Computed values

r2SCAN+rVV10 gives a neutral silicon vacancy (V_Si) in tetragonal BeNi2Si (P4/mmm, tetragonal) (pure-element reservoirs, 32-atom supercell) a defect formation energy of 1.00 eV.
HSE06 gives a neutral tellurium vacancy (V_Te) (site 4 of 8) in triclinic Hg5Zn3Te8 (P1, triclinic) (pure-element reservoirs, 32-atom supercell) (remark: doubtful: it includes the strain energy of another functional's geometry) a defect formation energy of 1.67 eV.
r2SCAN+rVV10 gives a neutral hydrogen vacancy (V_H) in orthorhombic Li2SrAsH (Cmcm, orthorhombic) (pure-element reservoirs, 40-atom supercell) (remark: doubtful: it includes the strain energy of another functional's geometry) a defect formation energy of 1.21 eV.
optB88-vdW predicts that neutral zinc on the mercury site (Zn_Hg) (next to 2 S and 2 Te) in monoclinic Hg2Zn2STe3 (Cm, monoclinic) (pure-element reservoirs, 32-atom supercell) (remark: doubtful: it includes the strain energy of another functional's geometry) has a defect formation energy of -1.12 eV.
HSE06 predicts that a neutral zirconium vacancy (V_Zr) in cubic Mg3ZrIr4 (Im-3m, cubic) (pure-element reservoirs, 32-atom supercell) (remark: doubtful: it includes the strain energy of another functional's geometry) has a defect formation energy of 6.05 eV.
OFR2 predicts that neutral magnesium on the gallium site (Mg_Ga) in hexagonal MgPdGa (P-6m2, hexagonal) (pure-element reservoirs, 36-atom supercell) (remark: doubtful: it includes the strain energy of another functional's geometry) has a defect formation energy of 0.29 eV.
HSE06 predicts that neutral germanium on the silicon site (Ge_Si) in orthorhombic Sc3Ni4Ge2Si2 (Immm, orthorhombic) (pure-element reservoirs, 33-atom supercell) (remark: doubtful: it includes the strain energy of another functional's geometry) has a defect formation energy of 0.42 eV.
MACE-MPA-0 (machine-learned potential) predicts that a neutral boron self-interstitial (B_i) in hexagonal hafnium diboride (supercell of 24 atoms, under hafnium-rich conditions) has a defect formation energy of 6.93 eV.